With r2SCAN+rVV10, we obtain for the reaction Hf(NMe2)4 → HfC8H24N4(H)* (in which the surface's O-H bond parts, with what it took from the surface in brackets; Hf(NMe2)4 = tetrakis(dimethylamido)hafnium) at a full inhibitor layer of 3-hexyne (bound by hexyne + H* → C6H11*; 2.5 per nm²) on non-crystalline HfO₂ with 6.7 surface OH groups per square nanometer (1.19 nm² cell) (remark: one patch of a glass that a learned potential made) a Bader charge of the reacting O atom at the transition state of -1.32 e, a Bader charge of the reacting H atom at the transition state of 0.56 e and a Bader charge of the reacting N atom at the transition state of -1.20 e.